Calculated properties

## the reactant complex of the gas-phase ligand exchange NbH3F2 + AlH3 → NbH4F + AlH2F, singlet
ωB97X-D3(BJ) results
Al-F bond distance (bond that forms during the reaction): 4.08 Å
Mayer bond order of the Al–F bond formed in the reaction: 0.00

## In2O3 (bixbyite), (111) surface, no adsorbates, ligand transfer O* + SiF4 → O-SiF3* + F*, which hands F to a top In atom (originally bonded to 5 O), 1.78 nm² surface cell
ωB97M-V//r²SCAN+rVV10 results
remark: not checked against measurements; a higher saddle may lie on the way; the ligand ends on another atom; the saddle covers only a later part of the step
intrinsic activation energy (relative to the adsorbed reactant): 0.51 eV
energy of the transition state relative to the isolated reactants: -0.85 eV

## (Sr, Si)-codoped w-GaN with Sr on 25% and Si on 25% of cation sites, unstressed, disorder represented by a single Ga24Sr12Si12N48 quasirandom cell
r²SCAN+rVV10 results
effective CN of N: 2.7
average bond length of N: 1.860 Å

## In-Ga-Zn oxide (amorphous, 1:1:2 metal atomic ratio), O atom (bonded to 3 In; 3.12 Å from the defect) at an O vacancy (charge 0; the missing O was bonded to 2 In and 1 Ga; nearest metals Ga at 1.5 Å, In at 1.7 Å, In at 2.2 Å, Ga at 3.3 Å and Ga at 3.5 Å)
HSE06 on r²SCAN geometries results
remark: such values missed their lab check; a learned potential made the glass
¹⁷O quadrupolar coupling constant C_Q: 5.01 MHz